According to DFT-PBEsol, ZrSi4C2Ge3 (Imm2) has a minimum optical phonon frequency ω_min at the Γ point (imaginary modes negative) of 80.68 cm⁻¹.
According to PET-MAD-S 1.6 (machine-learned potential), AgCuZnSiSe4 (I-4) (+1% biaxial strain in the (100) plane) has a minimum optical phonon frequency ω_min at the Γ point (imaginary modes negative) of 47.23 cm⁻¹.
According to PET-OMAD-S (machine-learned potential), monoclinic lead mercury tin selenide (Pb₂HgSnSe₄) (P2/m) has a minimum optical phonon frequency ω_min at the Γ point (imaginary modes negative) of 27.27 cm⁻¹.
According to HSE06+D3(BJ), orthorhombic HRhSe₂ (Pmn2₁) has a minimum optical phonon frequency ω_min at the Γ point (imaginary modes negative) of 57.86 cm⁻¹.
According to DFT-HSE06, rhombohedral barium lanthanum tantalum oxide (Ba₂LaTaO₆) (R3̄) (biaxial ε∥ = -1.2%, (101̄0) plane) has a minimum optical phonon frequency ω_min at the Γ point (imaginary modes negative) of 54.33 cm⁻¹.
According to EAM (force field), tetragonal Ti-Mo-Cu compound Ti₃Mo₂Cu (P4/mmm) has a minimum optical phonon frequency ω_min at the Γ point (imaginary modes negative) of 116.6 cm⁻¹.
According to HISS, tetragonal ordered Hg₀.₅Zn₀.₅Te (I4̄2d) has a minimum optical phonon frequency ω_min at the Γ point (imaginary modes negative) of 33.89 cm⁻¹.
At the MACE-MPA-0+D3(BJ) (machine-learned potential) level, rhombohedral lithium thallium oxide (LiTlO) (R3̄m) shows a minimum optical phonon frequency ω_min at the Γ point (imaginary modes negative) of 31.95 cm⁻¹.
According to DFT-r2SCAN, tetragonal Ta₂VC₂Si (I4mm) has a minimum optical phonon frequency ω_min at the Γ point (imaginary modes negative) of 85.29 cm⁻¹.
According to BEEF-vdW, Ti3Ge (I4/mmm) has a minimum optical phonon frequency ω_min at the Γ point (imaginary modes negative) of 168.3 cm⁻¹.
According to DFT-r2SCAN, tetragonal Ca-Ag-Zn compound CaAg₂Zn₂ (I4/mmm) has a minimum optical phonon frequency ω_min at the Γ point (imaginary modes negative) of 84.92 cm⁻¹.
According to DFT-r2SCAN, tetragonal Ti-Pd compound TiPd₂ (I4/mmm) (uniaxially strained by +2% along [100]) has a minimum optical phonon frequency ω_min at the Γ point (imaginary modes negative) of 134.7 cm⁻¹.
According to DFT-PBEsol, monoclinic ordered Cd₀.₂₅Zn₀.₇₅Se₀.₇₅Te₀.₂₅ (Cm) has a minimum optical phonon frequency ω_min at the Γ point (imaginary modes negative) of 29.13 cm⁻¹.
According to DFT-r2SCAN, orthorhombic barium zinc oxide (BaZn₃O₄) (Cmmm) has a minimum optical phonon frequency ω_min at the Γ point (imaginary modes negative) of -52.02 cm⁻¹.
According to HISS, monoclinic Sr₆AsN (C2/m) (uniaxially strained by -3% along [100]) has a minimum optical phonon frequency ω_min at the Γ point (imaginary modes negative) of 52.79 cm⁻¹.
At the DFT-r2SCAN level, hexagonal W-Al compound WAl (P6̄m2) shows a minimum optical phonon frequency ω_min at the Γ point (imaginary modes negative) of 181.9 cm⁻¹.
According to PET-MAD-S 1.6 (machine-learned potential), monoclinic Zr-Ag-Au-In compound Zr₈AgAuIn₂ (C2/m) (biaxial ε∥ = +3%, (001) plane) has a minimum optical phonon frequency ω_min at the Γ point (imaginary modes negative) of 41.55 cm⁻¹.
At the DFT-PBEsol level, tetragonal yttrium tantalum arsenide (YTaAs) (I4/mmm) (biaxially strained by +2.25% in the (001) plane, cell otherwise fixed) shows a minimum optical phonon frequency ω_min at the Γ point (imaginary modes negative) of 115.3 cm⁻¹.
At the DFT-HSE06 level, trigonal ordered Sn₀.₅Ge₁.₅C (P3m1) (at 7.5 GPa) shows a minimum optical phonon frequency ω_min at the Γ point (imaginary modes negative) of 56.74 cm⁻¹.
According to DFT-r2SCAN, Ag5In (R32) has a minimum optical phonon frequency ω_min at the Γ point (imaginary modes negative) of 65.68 cm⁻¹.
According to DFT-PBEsol, orthorhombic lutetium manganese nickel silicide (Lu₂Mn₃NiSi₄) (C222) has a minimum optical phonon frequency ω_min at the Γ point (imaginary modes negative) of 83.00 cm⁻¹.
At the DFT-HSE06 level, hexagonal silver copper gallium oxide (AgCuGa₂O₄) (P6̄m2) (biaxial ε∥ = -3.6%, (0001) plane) shows a minimum optical phonon frequency ω_min at the Γ point (imaginary modes negative) of 42.27 cm⁻¹.
According to DFT-PBEsol, B2 ruthenium monoaluminide (Pm3̄m) (biaxial ε∥ = -0.75%, (110) plane) has a minimum optical phonon frequency ω_min at the Γ point (imaginary modes negative) of 319.1 cm⁻¹.
According to r²SCAN+D3(BJ), orthorhombic InPS₃ (Cmc2₁) has a minimum optical phonon frequency ω_min at the Γ point (imaginary modes negative) of -175.9 cm⁻¹.